DFT results

cubic GaAgZr6 in Pm-3, No. 200 / SevenNet-l3i5 (machine-learned potential) / frequency of the lowest Γ-point optical mode (negative values denote imaginary frequencies): 75.64 1/cm
LaY2NC2 in P-3m1 / r2SCAN / frequency of the lowest Γ-point optical mode (negative values denote imaginary frequencies): 102.4 1/cm
trigonal Lu2O2Te in P-3m1, No. 164, at the lattice parameters of Lu2O2Se / r2SCAN / frequency of the lowest Γ-point optical mode (negative values denote imaginary frequencies): 112.6 1/cm
trigonal SnTiO in P3m1, No. 156, at the lattice parameters of HfSnO / r2SCAN+rVV10 / frequency of the lowest Γ-point optical mode (negative values denote imaginary frequencies): 55.30 1/cm
NiAs-type magnesium selenide / PBEsol / frequency of the lowest Γ-point optical mode (negative values denote imaginary frequencies): 124.9 1/cm / directionally averaged lattice thermal conductivity κ_L at room temperature: 4.963 W/(m·K) / basal-plane (⊥ c) lattice thermal conductivity at room temperature: 4.313 W/(m·K) / c-axis κ_lat at room temperature: 6.264 W/(m·K) / average lattice thermal conductivity of the isotopically pure crystal at room temperature: 5.119 W/(m·K)
hexagonal SnHgBa in P-6m2, No. 187 / WC / frequency of the lowest Γ-point optical mode (negative values denote imaginary frequencies): -25.58 1/cm
orthorhombic tantalum diboride (TaB2) in Pmmn, No. 59 / LDA / frequency of the lowest Γ-point optical mode (negative values denote imaginary frequencies): 143.2 1/cm
tetragonal Sr2KAsO in P4/mmm, No. 123 / PBEsol / frequency of the lowest Γ-point optical mode (negative values denote imaginary frequencies): 25.81 1/cm
orthorhombic Sn2F3Br in Cmcm, No. 63 / rVV10 / frequency of the lowest Γ-point optical mode (negative values denote imaginary frequencies): 14.04 1/cm
YRu2GeSi in I4mm, +1% biaxial strain in the (001) plane / HSE06 / frequency of the lowest Γ-point optical mode (negative values denote imaginary frequencies): 128.9 1/cm
PdAu4Sn in C2/m, +1.5% biaxial strain in the (010) plane / HSE06 / frequency of the lowest Γ-point optical mode (negative values denote imaginary frequencies): 43.23 1/cm
tetragonal InZnSc2 in P4/mmm, No. 123, [100]–[001] shear strain: +6.75% / SevenNet-l3i5 (machine-learned potential) / frequency of the lowest Γ-point optical mode (negative values denote imaginary frequencies): 70.55 1/cm